{"formula": "carbon-doped oxide (SiCOH) with two CH3 for every three Si (amorphous Si27C18O45H54 model)", "case": "one He atom, at one cell's bottleneck, centred 2.26 Å from the nearest atom of the undisturbed glass, closest contact He to H 2.45 Å", "xc": "PBE0-D3(BJ) on r2SCAN+rVV10 geometries", "remark": "not checked against measurements; the glass is a bond-switching model; what the saddle joins is unconfirmed; the barrier is only a lower bound for its path", "energy barrier for permeation from the gas phase to the highest saddle point on the most favourable path through the glass [eV]": 0.01, "energy barrier for diffusion along the easiest path through the glass (highest point minus lowest-energy site) [eV]": 0.05}
{"formula": "Pca2₁ Hf0.5Zr0.5O2 with 6.25% Ce on the cation sites", "case": "(001) film at -3% biaxial strain, one quasi-random Hf15Zr15Ce2O64 cell, uniform polarization reversal through the tetragonal structure", "xc": "r2SCAN+rVV10", "remark": "this method missed its lab check; real films switch at far lower fields", "forward-switching intrinsic Ec, from the steepest gradient of the energy–polarization path [MV/cm]": 13.4, "theoretical intrinsic coercivity from the steepest slope of the polarization-reversal path, backward [MV/cm]": 12.9}
{"formula": "Sb (Si site) at the Si-term. CoSi2(111)/Si-term. 3C-SiC(111) coincidence interface", "case": "one solute atom per 1.10 nm², matched at 9:13 surface cells, rotated by 13.9°, SiC strained by 1.5% and 1.5%", "xc": "r²SCAN", "remark": "this method missed its lab check; an idealized interface, with no sites tried inside the SiC; includes a transfer of charge that parted faces wouldn't have", "change in ideal work of separation per segregant atom, Rice-Wang thermodynamic model, segregant on the SiC fracture surface (negative if embrittling) [eV]": -1.88, "ΔW_sep (solute on the SiC fracture surface) [J m-2]": -0.27}
{"formula": "system of two uncharged In atoms in free space", "case": "lowest electronic state found, head-on collision, by centre-of-mass energy", "xc": "scalar-relativistic ωB97M-V", "remark": "not checked against measurements", "minimum internuclear distance at a collision energy of 1000 eV [Å]": 0.721, "minimum internuclear distance at a collision energy of 3000 eV [Å]": 0.522}
{"formula": "HfAl", "sg": "Cmcm", "case": "0.2 at.% excess Al", "xc": "r2SCAN + transition-state theory with r2SCAN vibrations", "remark": "this method missed its lab check on diffusion in compounds; a lower path may exist", "Arrhenius activation energy of the b-axis mass-transport diffusion coefficient of complete formula units (not a tracer coefficient) at 300 °C [eV]": 4.27, "log10 Db of whole formula units (Db in cm²/s, net transport along b, not tracer) at 100 °C": -60.5, "log10 Db of whole formula units (Db in cm²/s, net transport along b, not tracer) at 300 °C": -40.4, "log10 Db of whole formula units (Db in cm²/s, net transport along b, not tracer) at 400 °C": -34.8, "D0 for net transport of whole formula units (not tracer), ∥ b [cm²/s]": 0.001, "b-axis activation volume for net diffusive transport of whole formula units (not tracer diffusion) [atomic volumes]": 0.92}
{"formula": "R-stacked bilayer H-MoTe2 along the AbA BcB → AbA CaC sliding path", "case": "at +4% biaxial strain, sites lettered from the bottom, anions in capitals", "xc": "r2SCAN+rVV10", "remark": "this method missed its lab check", "width of a shear domain wall in the Frenkel–Kontorova model [nm]": 3.04}
{"formula": "SiHN(C(CH3)(NCH3))(CH3) adsorbed on Co/Si-terminated CoSi(100)", "xc": "rev-vdW-DF2", "N-Si bond length of the adsorbed species [Å]": 2.02, "Si-H bond length of the adsorbed species [Å]": 1.51}
{"formula": "low-density a-InGaZnO4 model with ρ = 5.24 g·cm⁻³", "case": "O atom (bonded to 1 In and 2 Ga; 2.79 Å from the defect) at an O vacancy holding two H (charge +2; as one H on metal and a hydroxyl; the missing O was bonded to 2 In and 1 Ga; nearest metals Ga at 1.8 Å, In at 2.3 Å, In at 2.4 Å, Ga at 3.2 Å and In at 3.4 Å)", "xc": "HSE06 on r2SCAN geometries", "remark": "such values missed their lab check; a learned potential made the glass", "¹⁷O quadrupolar coupling constant C_Q [MHz]": 5.26}
{"formula": "amorphous TiO2 with 4.1 OH per nm²", "case": "reaction O-[C4H12NSi]* + MoO2Cl2 → O-MoOCl2(O[C4H12NSi])* at a full inhibitor layer of bis(dimethylamino)dimethylsilane (bound by SiMe2(NMe2)2 + H* → SiC4H12N* + C2H7N; 2.0 per nm²), 1.46 nm² cell", "xc": "r2SCAN+rVV10", "remark": "one patch of a glass that a learned potential made", "Bader charge on the reacting Si atom in the transition state [e]": 3.08, "Bader charge on the reacting Mo atom in the transition state [e]": 2.58}
{"formula": "gallium mononitride (GaN)", "case": "Gd_Ga defect, neutral, averaged over directions", "xc": "HSE06 (partly with r2SCAN force constants) + T-matrix and Boltzmann transport", "remark": "the same calculation in r2SCAN missed its lab check; from a small supercell, whose images affect the defect strongly", "κL at room temperature with 1 × 10¹⁷ defects/cm³ [W/(m K)]": 237, "lattice thermal conductivity at room temperature for a defect concentration of 1 × 10¹⁸ cm⁻³ [W/(m K)]": 228, "lattice thermal conductivity at room temperature for a defect concentration of 1 × 10¹⁹ cm⁻³ [W/(m K)]": 186, "phononic thermal conductivity at room temperature with 1 × 10²⁰ defects per cubic centimeter [W/(m K)]": 98.5, "lattice thermal conductivity at room temperature for a defect concentration of 1 × 10²¹ cm⁻³ [W/(m K)]": 32.1}
{"formula": "one He atom on free-standing monolayer 1H-MoS2 with one Mo vacancy", "xc": "HSE06-D3(BJ) on r2SCAN+rVV10 geometries", "remark": "r2SCAN+rVV10 missed its lab check on the few such cases measured; partly strain, at r2SCAN+rVV10's lattice constant", "permeation transition-state energy relative to the gas phase [eV]": 1.27, "ΔE‡ for passage through the sheet from the physisorption well [eV]": 1.30, "ΔE‡ (in-pore well → highest point of the path through) [eV]": 0.67}
{"formula": "α-aluminum(III) oxide", "case": "C_O defect, charge -1, spin 1/2, about C2 symmetry, nucleus: Al with 1 C at 1.88 Å and 5 O at 1.88 to 2.06 Å, 1.88 Å from the atom with the most spin, mean of 2 alike", "xc": "r2SCAN on HSE06 geometries", "remark": "the isotropic part lacks core polarization", "²⁷Al Fermi contact coupling A_iso [MHz]": -17.5, "axial hyperfine coupling constant b of ²⁷Al with A∥ = a + 2b [MHz]": 3.44}
{"formula": "missing O atom near the interface of amorphous Al2O3 with amorphous In3GaZn2O8", "case": "2.1 Å into the amorphous Al2O3 from interface 2, total charge 0, reaction: the O vacancy + H2 → 2 H on its cations", "xc": "HSE06", "remark": "one path at one site in one model; may include a change elsewhere in the stack; not checked against measurements", "final-state energy relative to the isolated neutral site and gas-phase H2 [eV]": -0.33}
{"formula": "In-Ga-Zn oxide (amorphous, 3:1:1 metal atomic ratio)", "case": "O atom (of a hydroxyl; neighbours Zn at 1.99 Å (which has 4 O), In at 2.13 Å (5 O), Zn at 2.41 Å (5 O); H at 1.000 Å; 1.0 Å from the defect) at interstitial H (charge +1; as a hydroxyl; nearest metals Zn at 2.4 Å, Zn at 2.4 Å, In at 2.6 Å, Zn at 2.8 Å and Zn at 2.9 Å)", "xc": "r2SCAN with a full core hole", "remark": "such values missed their lab check; a learned potential made the glass", "O K-edge absorption onset shift relative to the same atom without the defect [eV]": 1.69, "O K-edge XAS centroid shift vs. the same atom in the defect-free structure [eV]": 1.04}
{"formula": "Si–H bond-breaking reaction of Si(GeH3)F2–H, a cluster model for SiGe, with OH⁻(aq)", "case": "3 further explicit waters, etchant at 1 mol/L, an alternative to the lowest path found, associative path", "xc": "DLPNO-CCSD(T)/CBS//B3LYP-D4 plus ωB97M-V/SMD solvation", "remark": "this method missed its lab check; rough, as a constrained structure stands in for a saddle", "activation free energy at 25 °C (largest rise from the reactants or any earlier minimum) [kJ mol⁻¹]": 90.0}
{"formula": "anatase-phase TiO2/SiO2 superlattice with (001) interfaces", "case": "2 and 2 cation planes in turn, stress-free, space group P21/m, the ideal anatase cell's axes a ≤ b, single domain at 0 K and fixed strain", "xc": "r2SCAN+rVV10 with PBEsol's Born charges and ε∞", "remark": "this method missed its lab check", "smallest principal component of the static permittivity tensor": 10.3, "middle eigenvalue of ε_static": 15.8, "maximum static dielectric eigenvalue ε_max": 16.6}